First-principles data

1. O vacancy with added F near the interface of SiO2 on the polar faces of 4H-SiC, in a-SiO2 0.9 Å from interface 1, the Si-face 4H-SiC(0001)/a-SiO2 interface: TASK (remark: one site in one model; the same calculation in HSE06 missed its lab check) thermodynamic transition level ε(+1/0) relative to the 4H-SiC valence band maximum 2.55 eV
2. O vacancy near where Al2O3 meets the (0001) face of 4H-SiC, a-Al2O3/4H-SiC(0001) Si-face, interface 1, 2.9 Å into the a-Al2O3, site bonded to 3 Al: TASK (remark: one site in one model; a metastable level in HSE06; includes a wider rearrangement of the stack; not converged with the cell's size; a lower structure may be missing; the same calculation in HSE06 missed its lab check) thermodynamic transition level ε(+2/+1) relative to the 4H-SiC valence band maximum 1.95 eV